At the HLE17 level, cubic RuTaLiSi [F4̄3m] shows a mean electron mass of 0.33 electron masses.
At the DFT (PBEsol) level, MgZnSe2 [Pmma] shows a mean electron mass of 0.12 electron masses.